First-principles data

We ran optB86b-vdW on ScIn₃C₃ (P6₃/mmc) (remark: doubtful: it includes the strain energy of another functional's geometry) and found that its ΔHf is 0.51 eV atom⁻¹.

We ran N12 on Nb3WCo2Si4 (C2) and found that its ΔHf is -0.80 eV atom⁻¹.